Simulation summary

Q: What does r²SCAN give for a-In-Ga-Zn-O (In:Ga:Zn = 2:2:1) containing an H_i defect (charge +1, as a hydroxyl whose O is bonded to Ga at 2.08 Å, In at 2.23 Å, In at 2.33 Å, with the next O 2.33 Å from H) (remark: a learned potential made the glass; this method's wavenumbers just missed their lab check)?
A: The harmonic O-H stretch wavenumber is 3606 cm-1, the O-H bond length is 0.973 Å and the Bader charge of H is 0.62 e.

Q: What does r²SCAN give for a-In-Ga-Zn-O (In:Ga:Zn = 3:1:2) containing an H_i defect (charge +1, as a hydroxyl whose O is bonded to Ga at 1.92 Å, Zn at 2.07 Å, In at 2.52 Å, with the next O 1.72 Å from H) (remark: a learned potential made the glass; this method's wavenumbers just missed their lab check)?
A: The harmonic O-H stretch wavenumber is 3202 cm-1, the O-H bond length is 0.992 Å and the Bader charge of H is 0.62 e.